Simulation summary

Q: What does r2SCAN meta-GGA give for InPd$_{12}$Mg$_3$ (P4/mmm)?
A: The V$_{zz}$ at the In nucleus is -0.41 ×10²¹ V/m², the quadrupole asymmetry parameter for indium is 0.00, the absolute value of eQV_zz/h at the indium nucleus is 7.70 MHz and the highest ν$_{NQR}$(In) is 1.28 MHz.

Q: What does r2SCAN meta-GGA give for PtTi$_2$ScN (I4/mcm)?
A: The density of states at the Fermi energy including spin-orbit interaction is 0.29 per eV per atom and the E$_{coh}$ (SOC) is 6.09 eV per atom.

Task: estimate the r2SCAN+rVV10 result for PaAgRbTe$_3$ (Cmcm).
Answer: V$_{zz}$ at the Rb nucleus 0.55 ×10²¹ V/m², quadrupole asymmetry parameter for rubidium 0.51, absolute value of eQV_zz/h at the rubidium nucleus 1.77 MHz, highest ν$_{NQR}$(Rb) 0.920 MHz, V$_{zz}$ at the Ag nucleus -1.63 ×10²¹ V/m² and quadrupole asymmetry parameter for silver 0.32

Task: estimate the r2SCAN meta-GGA result for In$_2$AgS$_3$Cl (R$\bar{3}$m).
Answer: m* of holes parallel to the (001) plane 0.97 m_0 and hole eff. mass (c direction) 10 m_0

Task: estimate the HSE06 hybrid DFT result for Au$_2$PtPd (R3m).
Answer: calculated bandgap 0.00 eV

Task: estimate the r2SCAN meta-GGA result for Nb$_4$ZrHf (F$\bar{4}$3m).
Answer: bulk elastic modulus 146 GPa

Task: estimate the r2SCAN meta-GGA result for ThRu2Ge2 (I4/mmm).
Answer: reflectance (λ = 450 nm) 41 %, reflectance (λ = 550 nm) 43 %, reflectance (λ = 633 nm) 45 % and reflectance (λ = 650 nm) 44 %

Q: What does r2SCAN+rVV10 give for SrBaSb$_2$As$_2$ (Pm)?
A: The real part of the relative permittivity at 633 nm is -3.3 and the imaginary part of the relative permittivity at 633 nm is 16.